tetragonal AlIr2ZrCa (space group I-4m2, no. 119), 193Ir Mössbauer spectrum by r2SCAN meta-GGA => Ir isomer shift relative to Ir metal 2.13 mm/s
orthorhombic Sn3IrLa (space group Pmn2_1, no. 31), 193Ir Mössbauer spectrum by r2SCAN meta-GGA => Ir isomer shift relative to Ir metal -0.31 mm/s
BaIr2Ge2 (space group I4/mmm), 193Ir Mössbauer spectrum by r2SCAN meta-GGA => Ir isomer shift relative to Ir metal -0.60 mm/s
tetragonal IrRb2Br2Cl4 (space group I4/mmm, no. 139), 193Ir Mössbauer spectrum by r2SCAN+rVV10 => Ir isomer shift relative to Ir metal -1.15 mm/s
tetragonal PtIr2Fe3 (space group P4/mmm, no. 123), 193Ir Mössbauer spectrum by r2SCAN meta-GGA => Ir isomer shift relative to Ir metal 0.57 mm/s
MgIr2Ga (space group Fm-3m), 193Ir Mössbauer spectrum by r2SCAN meta-GGA => Ir isomer shift relative to Ir metal -0.86 mm/s, quadrupole splitting ΔEQ of Ir 0.00 mm/s
Ba3Ir4In4 (space group I-43m), 193Ir Mössbauer spectrum by r2SCAN meta-GGA => Ir isomer shift relative to Ir metal -0.21 mm/s
monoclinic Pt2Pd2IrFe2 (space group C2/m, no. 12), 193Ir Mössbauer spectrum by r2SCAN meta-GGA => Ir isomer shift relative to Ir metal -0.05 mm/s
hexagonal Ir3ZrCa2 (space group P6_3/mmc, no. 194), 193Ir Mössbauer spectrum by r2SCAN meta-GGA => Ir isomer shift relative to Ir metal 1.37 mm/s
tetragonal Ir4Zr3Li (space group I4/mmm, no. 139), 193Ir Mössbauer spectrum by r2SCAN meta-GGA => Ir isomer shift relative to Ir metal 1.26 mm/s
monoclinic IrHf2Ge (space group P2_1/m, no. 11), 193Ir Mössbauer spectrum by r2SCAN meta-GGA => Ir isomer shift relative to Ir metal 2.08 mm/s
RhIr2Si2 (space group P-3m1), 193Ir Mössbauer spectrum by r2SCAN meta-GGA => Ir isomer shift relative to Ir metal -0.32 mm/s